Calculated properties

Formula, Symmetry, Functional, Result
V2CaO5, #59, r2SCANh, "computed smallest direct band-gap energy Eg,dir 2.54 eV; ρ 3.71 g/cm³; decomposition energy ΔEd (compound minus competing phases) -26 meV atom⁻¹"
FeCuO3, #148, HSEsol, E_f -1.06 eV per atom